Computed values

GeSnSiN4 (Cm)
functional: PBE
GeSi2N4–GeSn2N4 mixing energy (R3m endmembers as reference): 60.13 meV per atom